{"compound": "hexagonal GeSb4Te7", "space_group": "P-3m1", "method": "GLLB-SC", "calculated smallest direct gap [eV]": 0.325}